DFT results

[r2SCAN+rVV10] Fr2LiYbCl6 (space group Fm-3m): enthalpy of formation = -2.4 eV/atom
[r2SCAN+U+rVV10] monoclinic CoTl4Br6 (space group Cc, #9): enthalpy of formation = -0.8 eV/atom
[r2SCAN] monoclinic ScY5Se6 (space group C2/m, #12): enthalpy of formation = -2.0 eV/atom
[r2SCAN+rVV10] rhombohedral LaSr2N2 (space group R-3m, #166): enthalpy of formation = -1.1 eV/atom